Q: What does PET-MAD-S 1.6 (machine-learned potential) give for N<sub>8</sub>Sn<sub>3</sub>Zr<sub>3</sub> (Imm2, #44)?
A: The softest optical mode frequency at q = 0 (negative if unstable) is 89.13 1/cm.

Task: estimate the PBE+D3(BJ) result for Hf<sub>2</sub>Se<sub>6</sub>Zr (P-3m1, #164) (-0.8% isotropic strain within the (0001) plane).
Answer: softest optical mode frequency at q = 0 (negative if unstable) 20.86 1/cm